Simulation summary

compound & space group & case & functional & remark & result \\
\hline
IrNi4 & I4/m & - & DFT-PBEsol & - & bulk modulus B_0 252 GPa \\
Sc8Ni6InSn & P2/m & - & HSEsol+SOC & - & computed energy band gap 0.00 eV \\
InAl2P3 & R3 & neutral P vacancy (site 1 of 4), 48-atom cell, from the pure elements & r2SCAN+D3(BJ)-ATM & - & defect formation enthalpy ΔH_f 5.31 eV \\
V8W(100) surface & I4/mmm & 8.9 Å film & DFT-HSE06 & doubtful: it includes the strain energy of another functional's geometry & surface formation energy 2.67 J m-2 \\
Fe2PtNiN & P4/mmm & Co substituting for Ni, 1 in 6 & DFT-r2SCAN & - & N(E) within ~0.4 eV of E_F 0.576 states/eV per atom; degree of spin polarisation around E_F -65.60 %; net spin magnetic moment per cell 40.72 Bohr magnetons; maximum site-projected spin moment 2.890 Bohr magnetons \\
CoRuNi4Cu6 & Cm & - & PET-OMat-S (machine-learned potential) & - & v_t (polycrystal) 2.730 km/s; Debye temperature (elastic) 402.7 K \\
Lu2TaNbO8 & C2 & - & DFT-HSE06 & - & mixing enthalpy with respect to C2/c LuTaO4 and C2/c LuNbO4 0.240 meV per atom \\
Sc3PdAg3O8 & C2/m & neutral Ag vacancy (site 2 of 2), 30-atom cell & DFT-r2SCAN & doubtful & net spin magnetic moment per cell 0.447 Bohr magnetons; maximum site-projected spin moment 0.093 Bohr magnetons \\
HgZnSe2(010) surface & Cm & 4.1 Å film & DFT-r2SCAN & - & surface formation energy 0.23 J m-2 \\
SnSi11 & C222 & - & HSE12 & - & computed largest eigenvalue gap in the neighborhood of the Fermi level 1.258 eV; computed gap between the highest occupied and lowest unoccupied levels 1.258 eV \\
L12 PdCu3 & Pm-3m & Mo substituting for Pd, 1 in 8 & PET-MAD-S 1.6 (machine-learned potential) & - & substitution energy 1.87 eV \\
InAl3AsSb3 & Pm & Si substituting for Sb (next to 2 Al and 2 In), 1 in 12 & AM05 & - & computed largest eigenvalue gap in the neighborhood of the Fermi level 0.205 eV; computed gap between the highest occupied and lowest unoccupied levels 0.000 eV \\
CsKZnSn & P2_1/m & - & DFT-r2SCAN & - & cell length a 6.559 Å; cell length b 6.465 Å; c lattice constant 7.887 Å \\
ScTa4Fe5(110) surface & P4/mmm & 6.4 Å film & PET-OMat-S (machine-learned potential) & - & surface formation energy 2.24 J m-2 \\
Ru3Ni(11-20) surface & P-6m2 & 6.7 Å film & DFT-HSE06 & - & E_vac − E_F 4.43 eV \\
Au5Ag6Ga & Immm & (001) surface, 17.9 Å film & DFT-HSE06 & doubtful: it includes the strain energy of another functional's geometry & surface formation energy 0.89 J m-2 \\
Au2InSn & - & (11-20) surface slab, about 8 Å thick (on the ordered crystal's own axes) & DFT-HSE06 & - & E_vac − E_F 4.30 eV \\
TiNbMo6 & Amm2 & neutral Mo-site vacancy (site 1 of 4), 32-atom cell & DFT-r2SCAN & - & mean outward relaxation of the nearest neighbours around the defect -0.031 Å; largest atomic shift in the host crystal 0.052 Å \\
HMnOCl & Cmc21 & Zn substituting for Mn, 1 in 8 & DFT-PBEsol & - & substitution energy -0.25 eV \\
Y3AsS2(100) surface & Immm & 3.9 Å film & HSEsol & - & E_vac − E_F 2.71 eV \\
La3AgSnSe7 & P6_3 & I substituting for Se (site 2 of 3), 1 in 14 & M08-SO & doubtful: the run may have ended in a false, metastable or unconverged electronic or spin state & computed largest eigenvalue gap in the neighborhood of the Fermi level 1.466 eV; computed gap between the highest occupied and lowest unoccupied levels 0.000 eV; net spin magnetic moment per cell 0.000 Bohr magnetons; maximum site-projected spin moment 0.000 Bohr magnetons \\
YbAl2Ge2(0001) surface & P-3m1 & 20.2 Å film & r2SCAN+SOC & - & surface formation energy 0.90 J m-2 \\
SbBO3 & - & two-dimensional structure & DFT-r2SCAN & - & ionization potential 6.16 eV \\
L12 TaCo3 & Pm-3m & Si substituting for Co, 1 in 24 & DFT-HSE06 & doubtful: it includes the strain energy of another functional's geometry & substitution energy -1.30 eV \\
NbPt2(110) surface & I4/mmm & 9.6 Å film & DFT-r2SCAN & - & E_vac − E_F 4.83 eV \\
Cu2GaBS4 & Ama2 & - & DFT-HSE06 & - & computed energy band gap 1.00 eV \\
InGa2AlO6(110) surface & C2/c & 13.0 Å film & DFT-r2SCAN & - & computed smallest direct gap 2.613 eV \\
Cu4MnTe4(001) surface & I-42m & 5.9 Å film & PBEsol+SOC & - & computed energy band gap 0.00 eV \\
Ag3AuIn8 & Ibam & - & DFT-r2SCAN & doubtful: the k-mesh, or the interpolation on it, may be too coarse & cell length a 9.641 Å; cell length b 11.59 Å; c lattice constant 9.631 Å \\
RhPtGe2 & Pmn21 & (010) surface, 16.6 Å film & DFT (LDA) & - & E_vac − E_F 5.00 eV \\
GeSbTe3 & P2_1/m & two-dimensional structure, 2 layers & DFT-r2SCAN & doubtful & N(E) within ~0.2 eV of E_F 0.513 states/eV per atom \\
ScHfZrAl3 & Imm2 & - & DFT-r2SCAN & - & N(E) within ~0.4 eV of E_F 0.695 states/eV per atom; mixing enthalpy with respect to Imma ScZr2Al3 and Imma ScHf2Al3 -0.053 meV per atom \\